Simulation summary

La4NSe2Te in Cmcm, #63 was studied in r2SCAN+rVV10, where its La–N nearest-neighbor distance equals 2.31 Å, its La–Se nearest-neighbor distance equals 3.01 Å and its La–Te nearest-neighbor distance equals 3.35 Å. Within r²SCAN, KScSeS in R3m is found to have a Sc–S nearest-neighbor distance of 2.63 Å, a Sc–Se nearest-neighbor distance of 2.72 Å and a K–S nearest-neighbor distance of 3.16 Å. Within r²SCAN, ScTi2 in P-62m, #189 is found to have a first-neighbor distance r(Ti–Ti) of 2.88 Å and a Sc–Ti nearest-neighbor distance of 3.02 Å. NaPb2Pt in Cmcm, #63 was studied in r²SCAN, where its Pt–Pb nearest-neighbor distance equals 2.86 Å and its Na–Pt nearest-neighbor distance equals 3.11 Å. Br8CaCeLi2 in P-1, #2 was studied in r2SCAN+rVV10, where its Li–Br nearest-neighbor distance equals 2.48 Å, its Ce–Br nearest-neighbor distance equals 2.74 Å and its Ca–Br nearest-neighbor distance equals 2.83 Å. CCr2Rh in R3m, #160 was studied in r²SCAN, where its Cr–C nearest-neighbor distance equals 1.96 Å and its Cr–Rh nearest-neighbor distance equals 2.63 Å. Within r²SCAN, ZrTi2S in Cmcm is found to have a Ti–S nearest-neighbor distance of 2.50 Å and a Zr–S nearest-neighbor distance of 2.71 Å. Within r²SCAN, Sr2Pt3Zn4 in Cmce is found to have a Pt–Zn nearest-neighbor distance of 2.58 Å and a Sr–Pt nearest-neighbor distance of 3.08 Å. Na3PdAs3 in C2/m was studied in r²SCAN, where its first-neighbor distance r(As–As) equals 2.45 Å, its Pd–As nearest-neighbor distance equals 2.55 Å and its Na–As nearest-neighbor distance equals 2.95 Å. Bi3C2La7 in Cmmm, #65 was studied in r2SCAN+rVV10, where its La–C nearest-neighbor distance equals 2.40 Å and its La–Bi nearest-neighbor distance equals 3.48 Å. Within r²SCAN, AuCsI4O12 in C2, #5 is found to have an I–O nearest-neighbor distance of 1.79 Å, an Au–O nearest-neighbor distance of 1.98 Å and a Cs–O nearest-neighbor distance of 3.00 Å. Within r2SCAN+U, Ac3NpO7 in Cmcm is found to have a Np–O nearest-neighbor distance of 2.12 Å and an Ac–O nearest-neighbor distance of 2.43 Å. Within r²SCAN, AlRh5Ti4 in P4/mmm, #123 is found to have a Rh–Al nearest-neighbor distance of 2.60 Å and a Ti–Rh nearest-neighbor distance of 2.67 Å. ScZrIr6 in P4/mmm was studied in r²SCAN, where its first-neighbor distance r(Ir–Ir) equals 2.77 Å, its Sc–Ir nearest-neighbor distance equals 2.77 Å and its Zr–Ir nearest-neighbor distance equals 2.79 Å. Within r²SCAN, Bi4O11V2 in C2, #5 is found to have a V–O nearest-neighbor distance of 1.69 Å and a Bi–O nearest-neighbor distance of 2.17 Å. Within r2SCAN+rVV10, NpRb2ScSe4 in P2/m, #10 is found to have a Sc–Se nearest-neighbor distance of 2.76 Å, a Np–Se nearest-neighbor distance of 2.92 Å and a Rb–Se nearest-neighbor distance of 3.34 Å. HfMoRhZr in P4mm, #99 was studied in r²SCAN, where its Hf–Rh nearest-neighbor distance equals 2.84 Å, its Hf–Mo nearest-neighbor distance equals 2.85 Å and its Zr–Mo nearest-neighbor distance equals 2.85 Å. Ag2F8RhSr in P2/m, #10 was studied in r²SCAN, where its Rh–F nearest-neighbor distance equals 1.95 Å, its Ag–F nearest-neighbor distance equals 2.31 Å and its Sr–F nearest-neighbor distance equals 2.44 Å. Bi3GaS6 in Cmc21, #36 was studied in r2SCAN+rVV10, where its Ga–S nearest-neighbor distance equals 2.24 Å and its Bi–S nearest-neighbor distance equals 2.71 Å. Within r²SCAN, GaSi2Y2 in P4/mbm, #127 is found to have a first-neighbor distance r(Si–Si) of 2.35 Å, a Ga–Si nearest-neighbor distance of 2.78 Å and an Y–Si nearest-neighbor distance of 2.90 Å. CuPdTe2 in C2/m, #12 was studied in r²SCAN, where its Cu–Te nearest-neighbor distance equals 2.60 Å and its Pd–Te nearest-neighbor distance equals 2.69 Å. Al2Ca3Sn3 in Pnma, #62 was studied in r²SCAN, where its Al–Sn nearest-neighbor distance equals 2.74 Å, its Ca–Sn nearest-neighbor distance equals 3.16 Å and its Ca–Al nearest-neighbor distance equals 3.18 Å. As3Cu4O12Pb in P-1, #2 was studied in r²SCAN, where its As–O nearest-neighbor distance equals 1.68 Å, its Cu–O nearest-neighbor distance equals 1.87 Å and its Pb–O nearest-neighbor distance equals 2.50 Å. Within r²SCAN, AuGe6Ni3 in R-3m, #166 is found to have a Ni–Ge nearest-neighbor distance of 2.41 Å and a Ni–Au nearest-neighbor distance of 2.59 Å. Within r2SCAN+rVV10, Ba2BrCl3 in P-4m2, #115 is found to have a Ba–Cl nearest-neighbor distance of 3.17 Å and a Ba–Br nearest-neighbor distance of 3.23 Å. NaTlOsF6 in P312 was studied in r²SCAN, where its Os–F nearest-neighbor distance equals 1.95 Å, its Na–F nearest-neighbor distance equals 2.30 Å and its Tl–F nearest-neighbor distance equals 2.78 Å. AuBa4Mg in P-1, #2 was studied in r²SCAN, where its Ba–Au nearest-neighbor distance equals 3.26 Å and its Ba–Mg nearest-neighbor distance equals 3.69 Å. Within r²SCAN, Ca2LaIr9 in R-3m is found to have a first-neighbor distance r(Ir–Ir) of 2.62 Å, a La–Ir nearest-neighbor distance of 3.08 Å and a Ca–Ir nearest-neighbor distance of 3.09 Å. NbNiZr in P21/m, #11 was studied in r²SCAN, where its Nb–Ni nearest-neighbor distance equals 2.61 Å and its Zr–Ni nearest-neighbor distance equals 2.71 Å. F4Mn3O2 in C2/m, #12 was studied in r2SCAN+U, where its Mn–O nearest-neighbor distance equals 1.84 Å and its Mn–F nearest-neighbor distance equals 1.97 Å. Within r²SCAN, GeLiMgPt in F-43m, #216 is found to have a Li–Ge nearest-neighbor distance of 2.68 Å, a Li–Mg nearest-neighbor distance of 2.68 Å and a Mg–Pt nearest-neighbor distance of 2.68 Å. Within r²SCAN, As4CuIr3Sr2 in P-4m2, #115 is found to have an Ir–As nearest-neighbor distance of 2.47 Å, a Cu–As nearest-neighbor distance of 2.54 Å and a Sr–As nearest-neighbor distance of 3.27 Å.